formula	space group	system	functional	remark	result
(1 0 1)-oriented iridium monosilicide surface	Pnma, No. 62	outer planes as cut: Si/Si/Si/Ir2 at depths of 0.0/1.0/1.5/1.7 Å, axes: 5.6 × 3.3 × 6.3 Å	RPBE//rev-vdW-DF2	not checked against measurements	γ_surf (at mid-range chemical potentials) 2.14 J m⁻²
adsorbate-free Ir(111)	-	C atom (bonded to F, and to 3 Ir of the surface) of intact adsorbed CF, coverage 0.98 per nm²	PBEsol ΔSCF on r2SCAN+rVV10 geometries	not checked against measurements	C 1s BE shift from C with 4 bonded H neighbors in CH4 vapor (WF of the adsorbate-free surface added) 0.67 eV